AlCuNiIr, (110) slab, about 8 Å thick by HSE06 hybrid DFT => workfunction 4.8 eV